Calculated properties

We ran GGA-PBE on rhombohedral Co3NiSi8 (space group R-3m) ([1-100] axis strained uniaxially by -2%) and found that its electronic DOS in a window of about ±0.4 eV centered on the Fermi energy is 0.274 states/eV per atom, its E_strain is 3.252 meV/atom and its axial stress under uniaxial loading (tensile positive) is -3.996 GPa. We ran rSCAN on trigonal InBNP (space group P3m1) and found that its volume per atom is 14 Å^3/atom. When orthorhombic Pb2ScVO6 (space group Amm2) is calculated with r²SCAN, the calculated energy gap is 2.3 eV. We ran optB88-vdW on monoclinic Ga2TeSe (space group Cm) and found that its hole effective mass m_h* harmonically averaged over directions is 0.158 m₀.